Crystal; Case; Functional; Wiberg bond order between the central B and the leaving O; IAO partial charge of the central B [e]; Intrinsic atomic orbital (IAO) charge of the departing oxygen [e]
third transition state in the aqueous cleavage of the B-O bond of B(OH)F-OSi(OH)3 (a cluster model of borosilicate glass) by water (helped by NH3); "3 further explicit waters, etchant at 1 mol/L, associative path; at this point: B-O breaks"; ωB97M-V/SMD//B3LYP-D4; 0.17; 1.00; -1.01